First-principles data

Compound; Case; Functional; Remark; Oxygen-17 quadrupolar coupling C_Q [MHz]; Quadrupolar asymmetry parameter ηQ
non-crystalline InGaZnO₄ formed by cooling at 3 kelvin per picosecond; "O atom (bonded to 1 In and 3 Zn; 3.65 Å from the defect) at an O vacancy (charge +2; the missing O was bonded to 1 In, 2 Ga and 1 Zn; nearest metals In at 2.2 Å, Zn at 2.4 Å, Ga at 2.5 Å, Ga at 2.8 Å and In at 3.1 Å)"; r2SCAN meta-GGA; "such values missed their lab check; a learned potential made the glass"; -1.55; 0.86